Calculated properties

formula, case, method, remark, shortest bond length Hf-O [Å], longest bond length Hf-O [Å], bond length Hf-F (to the adsorbate) [Å]
clean monoclinic HfO₂(1̄11) surface, "surface Hf atom (bonded to 5 O, and to F of the adsorbate; 1.0 Å below the adsorbate-free surface's top heavy atom) beside the adsorbed product of the step MoF6 → MoF5* + F*, surface concentration Γ = 0.76 nm⁻²", r2SCAN+rVV10, the product may have lower forms, 2.02, 2.16, 2.13